## CsCl-type ThBi
r²SCAN results
remark: the magnetic order is undecided
net spin moment: 0.39 μB per atom